Compound, Symmetry, Method, Remark, Enthalpy of mixing ΔH_mix from the R-3c end members CdSnO3 and ZnSnO3 [meV atom⁻¹]
ZnCdSn2O6, "R32, no. 155", MACE-MPA-0 (machine-learned potential), doubtful: the cell and its end members may not have kept one structure, 17.35